the reaction CH3OH* → CH3* + OH* on Ru(0001) precovered with 0.6 cymene per nm², 1.59 nm² cell, cymene: p-cymene
functional: optB88-vdW//rev-vdW-DF2
remark: the same calculation in rev-vdW-DF2 missed its lab check on clean surfaces' barriers
transition-state energy relative to the adsorbed reactant: 1.75 eV
Ea of the reverse step, with the products adsorbed apart as the reference: 2.51 eV
apparent activation energy relative to the gas-phase reactant: 1.02 eV

amorphous Ni60Nb40 with one Nb atom replaced by Sb, mean over sites
functional: PBEsol on r²SCAN geometries
remark: not checked against measurements; a learned potential made the glass; only 1 site gave a value; sites were chosen for an easy hop of the host's atom
binding energy to a neighboring Nb vacancy (positive = attractive): 0.01 eV
activation barrier for a jump into an adjacent vacant Nb site: 0.44 eV

bulk solid BaF2 [Fm-3m], etch reaction BaF2(s) + 2 pyridine(g) → BaF2(py)2(g) (py = pyridine)
functional: ωB97M-V//r²SCAN+rVV10
remark: only r2SCAN+rVV10 has a lab check's verdict
ΔE_overall per atom removed: 2.66 eV

ZrN [Fm-3m], in biaxial tension in (111), equal strains in the plane, free along its normal
functional: PBEsol
remark: not checked against measurements; in r2SCAN an instability sets in before the peak
theoretical strength σth under biaxial loading (first maximum of true stress vs. strain): 46.1 GPa
engineering strain at the ideal biaxial strength: 17 %

freestanding (110)-oriented monoclinic Hf0.5Zr0.5O2 (P21/c) thin film with a thickness of 8 cation layers, Hf and Zr in alternate planes, with 3 HF taken up on each face per 38 Å² cell
functional: r²SCAN+rVV10
remark: not checked against measurements; sensitive to the arrangement of H
bond length averaged over cation layer 7 counting inward from the surface with the higher vacuum level E_vac: 2.128 Å
bond length averaged over cation layer 8 counting inward from the surface with the higher vacuum level E_vac: 2.103 Å

monoclinic HfO2, F(i)–Sr(Hf) center, charge -3
functional: r²SCAN
remark: such values missed their lab check
initial-state O 1s BE shift vs. pristine bulk (one atom, 4.0 Å from defect center): -0.74 eV

non-crystalline In-Ga oxide of metal composition In:Ga = 1:1, O atom (neighbours Ga at 1.96 Å (which has 5 O), In at 2.17 Å (5 O), In at 2.19 Å (5 O), In at 2.37 Å (6 O); 2.93 Å from the defect) at interstitial H (charge -1; as H on metal; nearest metals In at 1.7 Å, Ga at 2.7 Å, In at 2.8 Å, Ga at 2.8 Å and Ga at 3.4 Å)
functional: LAK on r²SCAN geometries
remark: such values missed their lab check; a learned potential made the glass; usually not the lowest form at this charge
¹⁷O NMR quadrupolar coupling parameter C_Q: 3.57 MHz
EFG asymmetry parameter η: 0.51

gas-phase dissociation Se(NHMe)(NEtMe)⁻ (in loosely held pieces) → Se(NEtMe) + NHMe⁻
functional: ωB97M-V//ωB97X-D3(BJ)
remark: not checked against measurements; the ion is at best metastable
energy change on dissociation at 0 K: 1.47 eV

Ruddlesden-Popper-type Sr4Hf3O10, (001) film at -2% biaxial strain, space group P21/c, the ideal Ruddlesden-Popper cell's axes a ≤ b, single domain at 0 K and fixed strain
functional: r²SCAN+rVV10 with PBEsol's Born charges and ε∞
remark: not checked against measurements; the Ruddlesden-Popper cell can't hold tilts that may lower it
min. principal dielectric constant (static): 18.2
intermediate principal static relative permittivity: 26.8
maximum principal static relative permittivity: 31.6

non-crystalline In-Zn oxide of metal composition In:Zn = 2:1, O atom (bonded to 2 In and 2 Zn; 3.13 Å from the defect) at an O vacancy holding one H (charge +1; as H on metal; the missing O was bonded to 4 In; nearest metals In at 2.1 Å, In at 2.2 Å, In at 2.4 Å, In at 2.8 Å and Zn at 3.7 Å)
functional: HSE06 on r²SCAN geometries
remark: such values missed their lab check; a learned potential made the glass; the structure isn't a minimum in HSE06; the sign means little, as η is near 1
¹⁷O NMR quadrupolar coupling parameter C_Q: 1.90 MHz

Cu(dmap)2 adsorbed on Al/Cu-terminated θ-CuAl2(101), dmap: 1-dimethylamino-2-propoxide
functional: detailed balance with unit sticking on RPBE//rev-vdW-DF2
remark: the same calculation in rev-vdW-DF2 missed its lab check on binding energies; a bond is so stretched that an adsorbate may be little more than its pieces; some starts fell apart, so it may be short-lived
log10 of the thermal desorption rate constant k_des in s⁻¹ at 200 °C: -6.1
log10 of the thermal desorption rate constant k_des in s⁻¹ at 300 °C: -1.9
log10 of the thermal desorption rate constant k_des in s⁻¹ at 400 °C: 1.0

a-InGaZnO (In:Ga:Zn = 1:3:6), O atom (bonded to 1 Ga and 3 Zn; 3.09 Å from the defect) at an O vacancy (charge +2; the missing O was bonded to 2 Ga and 1 Zn; nearest metals Ga at 1.6 Å, Ga at 2.0 Å, Zn at 2.4 Å, Ga at 3.3 Å and Zn at 3.3 Å)
functional: LAK on r²SCAN geometries
remark: such values missed their lab check; a learned potential made the glass; includes a lasting rearrangement of the glass
¹⁷O NMR quadrupolar coupling parameter C_Q: 3.38 MHz

β-ZrF4(-111), reaction Zr(C2H5)3* + F* + C2H6(g) → Zr(C2H5)4* + HF(g) at a top Zr atom (originally bonded to 6 F), 1.80 nm² cell
functional: RPBE//r²SCAN+rVV10
remark: not checked against measurements
reaction energy of the ligand's uptake: 3.08 eV

amorphous InGaZnO4 with 6.9 OH groups/nm², C atom (in C12H33HfN4; bonded to 3 H and C; one of 4 alike) of reacted Hf(NEtMe)4 (turned into C12H33HfN4 (with H from the slab, on Ga and O)), coverage 0.43 per nm²
functional: r²SCAN on r²SCAN+rVV10 geometries
remark: one small patch, and a learned potential made the glass; the surface is metastable, as it has a lower form; other products may be lower
initial-state Bader charge of C (no core hole): -0.05 e
QTAIM charge of C in the presence of the core hole, including the hole's charge: -1.10 e
extra electrons in the adsorbate's Bader volumes with the core hole relative to the ground state (overestimate of charge transfer): 0.13
initial-state C 1s CLS range over like atoms (max − min): 0.27 eV

wurtzite GaN co-doped with Ca (16.7% of cation sites) and Si (16.7% of cation sites), (0001) film at 0% biaxial strain, one quasi-random Ga32Ca8Si8N48 cell
functional: r²SCAN+rVV10
remark: not checked against measurements
piezoelectrically stiffened longitudinal sound velocity along the c axis: 7.62 km/s

the reaction CH3OH* → CH3* + OH* on Mo(110) precovered with 2.3 (Cp) per nm², 1.75 nm² cell
functional: r²SCAN+rVV10//rev-vdW-DF2
remark: the same calculation in rev-vdW-DF2 missed its lab check on clean surfaces' barriers; any barrier to entering the layer is left out
apparent activation energy relative to the gas-phase reactant: 0.14 eV